DFT results

crystal & symmetry & system & method & remark & work function [eV] & experiment \\
\hline
CaLa4Zn5 & P4/mmm & (110) surface, 7.8 Å film & r2SCAN & - & 3.1 & - \\
MoGeO2(11-20) slab & R-3m, no. 166 & thickness t = 5.6 Å & PBEsol & - & 4.2 & - \\
ordered Sr3In0.5Al0.5(100) slab & I4/mmm, no. 139 & thickness t = 5.7 Å & LDA & - & 1.7 & - \\
Sc5SbSe4 & Immm & (100) surface, 11.0 Å film & r2SCAN & - & 3.3 & - \\
Ti3Ru2(110) slab & P4/mmm, no. 123 & thickness t = 8.6 Å & HSE06 & - & 4.4 & - \\
CaPd2Sn(10-10) slab & P6_3/mmc, no. 194 & thickness t = 11.8 Å & HSE06 & - & 3.5 & - \\
V5Mo2 & - & (100) thin film, approx. thickness: 9 Å, orientation: {332} (parent cubic basis), substitution: Ta for outermost V & LDA & - & 3.9 & - \\
ScHfZn2 & - & (110) thin film, roughly 9 Å in thickness, outermost Hf sites occupied by Ag & BEEF-vdW & - & 3.9 & - \\
MgRuCoSi(110) slab & F-43m, no. 216 & thickness t = 10.3 Å & HSE06 & - & 4.1 & - \\
Ti3W(001) slab & Cmcm, no. 63 & thickness t = 4.4 Å & r2SCAN+SOC & - & 4.1 & - \\
NbW2Si6 & I4/mmm & (110) surface, 9.1 Å film & TM & - & 4.3 & - \\
ScSeCl & - & neutral Cl-on-Se antisite defect in a sheet, 36 atoms/cell & PBEsol & doubtful & 4.7 & - \\
Sn5HgSe6(010) slab & C2/m, no. 12 & thickness t = 6.3 Å & r2SCAN & - & 4.4 & - \\
SrMgGe3(001) slab & Cmcm, no. 63 & thickness t = 4.0 Å & PBEsol & - & 3.8 & - \\
BaCd & - & (110) thin film, roughly 9 Å in thickness, outermost Ba sites occupied by Sr & PBEsol & - & 2.9 & - \\
BaRu2O6(11-20) slab & P-31m, no. 162 & thickness t = 10.6 Å & PBEsol & - & 5.0 & - \\
Pt2CuGa(100) slab & I4/mmm, no. 139 & thickness t = 7.9 Å & LDA & - & 5.2 & - \\
Ca5PdAg4(110) slab & P4/mmm, no. 123 & thickness t = 5.1 Å & PBEsol & - & 2.7 & - \\
TaPtAl(110) slab & F-43m, no. 216 & thickness t = 10.6 Å & PBEsol & doubtful & 4.4 & - \\
TiRh2Al3(110) slab & P4/mmm, no. 123 & thickness t = 4.2 Å & HSE06 & - & 4.5 & - \\
Ag & Fm-3m & (311) surface, 4.9 Å film & LDA & - & 4.7 & Ag (Fm-3m): work function 4.7 eV (mean of literature values) \\
AgInBi(001) slab & Immm, no. 71 & thickness t = 11.7 Å & LDA & - & 4.3 & - \\
Mn2Co4Ga2C & - & (101) thin film, around 8 Å in thickness, indices relative to the ordered structure's axes, outermost Co exchanged for Ni & r2SCAN & doubtful & 4.6 & - \\
Nb4GeC2Sb(11-20) slab & P-6m2, no. 187 & thickness t = 8.2 Å & r2SCAN+SOC & - & 4.0 & - \\